First-principles data

HSE06 gives MgAlSbSe (Pca21) a theoretical minimum direct band gap of 2.56 eV and a theoretical electronic band gap E_g with SOC included of 2.32 eV.

r²SCAN gives SiSe2 (I-43m) a mass per unit volume of 3.14 g/cc, a ΔE vs. competing phases of 38 meV/atom and a cohesive energy of the solid of 3.73 eV/atom. As measured, SiSe2 (phase not stated) has a density of 3.665 g/cm³ and a cohesive energy of 3.61 eV per atom (heats of formation).